Simulation summary

| formula | symmetry | case | method | remark | result |
|---|---|---|---|---|---|
| ZnSnSb2 (100) (I-42d)/AgI (100) (F-43m), fit 2 | - | - | r2SCAN+rVV10 | not checked against measurements | CBO (ZnSnSb2 relative to AgI) -0.12 eV |
| Ba12P5N2 | C2/m | - | r2SCAN+rVV10 | - | minimum Ba–N interatomic distance 2.74 angstrom; minimum Ba–P interatomic distance 3.21 angstrom |
| antifluorite disodium selenide | - | N dopant on a Se site, in the growth environment that most promotes this defect | r2SCAN+rVV10 with HSE06 band edges | - | E_f(q = +3, EF = E_VBM) 1.22 eV |
| trigonal dimagnesium silicate | P-3m1, trigonal | Cl dopant on an O site, 6i site at (0.19, 0.81, 0.22), under the growth conditions most favorable for the defect | r2SCAN with HSE06 band edges | - | E_f(q = +1, EF = E_VBM) -1.90 eV; E_f(q = -1, EF = E_VBM) 8.34 eV |
| O0.6In0.4 glass | - | Ag interstitial | HSE | this method failed its lab check; a learned potential made the glass | CTL standard deviation across sites, (+3/+2), relative to E_VBM 0.58 eV; CTL standard deviation across sites, (+2/+1), relative to E_VBM 0.25 eV; CTL standard deviation across sites, (+3/+1), relative to E_VBM 0.28 eV |
| β-magnesium molybdate | - | O self-interstitial, in the growth environment that most promotes this defect | r2SCAN with HSE06 band edges | further charges may be stable | E_f(q = +2, EF = E_VBM) 0.57 eV; E_f(q = +1, EF = E_VBM) 0.89 eV |
| monoclinic Li4NiSbO6 | C2, monoclinic | - | r2SCAN+U | - | spacing between the uppermost valence band and the next one of like spin 0.62 eV |
| monoclinic MgIrGa3 | P21/m, monoclinic | - | r²SCAN | - | magnitude of CQ(Ir) 445 MHz; highest-frequency Ir NQR line 231 MHz |
| trigonal CaAs2O6 | P-31m, trigonal | As vacancy | r2SCAN with HSE06 band edges | - | E(+2/+1) - E_VBM 0.60 eV; E(+1/0) - E_VBM 1.47 eV |
| trigonal Pu2N2Se | P-3m1, trigonal | - | r²SCAN | - | EFG tensor eigenvalue Vzz for N -0.70 ×10²¹ V/m²; ηQ(N) 0.28; magnitude of CQ(N) 0.347 MHz; highest-frequency N NQR line 0.285 MHz; EFG tensor eigenvalue Vzz for Se 5.61 ×10²¹ V/m²; ηQ(Se) 0.06 |
| VRh2Ir | Ama2 | - | r²SCAN | - | magnitude of CQ(Ir) 172 MHz; highest-frequency Ir NQR line 90.3 MHz |
| hexagonal La2Os2Cl | P63/mmc, hexagonal | 189Os Mössbauer resonance | r2SCAN+rVV10 | - | Os quadrupole coupling constant 6.34 mm/s; EFG tensor eigenvalue Vzz for Os 8.91 ×10²¹ V/m²; ηQ(Os) 0.00 |
| La6ZnGe2S14 | P3 | electrons | r2SCAN + SOC | - | peak thermoelectric power factor per relaxation time at 900 K 21 ×10¹⁰ W/(m K² s) |
| Ag3BiCd2O6 | C2/m | neutral Cd vacancy, Cd-rich | r²SCAN | ends as Ag on Cd's site beside a vacancy of Ag | change in net magnetisation 0.0 Bohr magnetons |
| rhombohedral LaMg2Au2Zn2 | R-3m, rhombohedral | - | r²SCAN | - | ηQ(Au) 0.00; magnitude of CQ(Au) 285 MHz; highest-frequency Au NQR line 143 MHz |
| monoclinic aminosuccinic acid | P21, monoclinic | - | r2SCAN+rVV10 | - | root mean square displacement (RMSD) of C along the crystallographic a axis at 298 K 0.138 angstrom; √⟨u_b²⟩ of C at 298 K 0.124 angstrom; root-mean-square displacement of carbon along the c axis at 298 K 0.095 angstrom; root mean square displacement (RMSD) of H along the crystallographic a axis at 298 K 0.197 angstrom; √⟨u_b²⟩ of H at 298 K 0.185 angstrom; root-mean-square displacement of hydrogen along the c axis at 298 K 0.161 angstrom |